DFT results

| Formula | System | Method | Remark | Result |
|---|---|---|---|---|
| amorphous Al2O3 with 7.2 OH per nm² | Mo(C6H6)2 adsorbed, 1.11 nm² cell | transition-state theory on r²SCAN+rVV10 | not checked against measurements; a structure isn't fully relaxed; one patch of a glass that a learned potential made; the slab has a lower form | activation energy for molecular desorption from the Arrhenius equation at 250 °C 0.79 eV; log10(A_des / s⁻¹) for molecular desorption at 250 °C 16.5; log10 k_des (k_des in s⁻¹) for desorption of the intact molecule at 150 °C 7.0; log10 k_des (k_des in s⁻¹) for desorption of the intact molecule at 250 °C 8.8; log10 k_des (k_des in s⁻¹) for desorption of the intact molecule at 350 °C 10.0; log10 k_des (k_des in s⁻¹) for desorption of the intact molecule at 450 °C 10.9 |
| Si0.5Ge0.5(100), with OH on each dimer's Si and H on its Ge, on alternate sides of the row | aniline adsorbed, 1.22 nm² cell | transition-state theory on rev-vdW-DF2//r²SCAN+rVV10 | not checked against measurements; one random arrangement of the alloy | activation energy for molecular desorption from the Arrhenius equation at 250 °C 0.61 eV; log10 k_des (k_des in s⁻¹) for desorption of the intact molecule at 150 °C 10.2; log10 k_des (k_des in s⁻¹) for desorption of the intact molecule at 250 °C 11.6; log10 k_des (k_des in s⁻¹) for desorption of the intact molecule at 350 °C 12.6 |